Crystal & Case & Theory & Shortest adsorbate–surface C–Cu distance [Å] \\
\hline
MeCpH adsorbed on bare Cu(111) & 1.14 intact molecules per nm² & rev-vdW-DF2 & 2.33 \\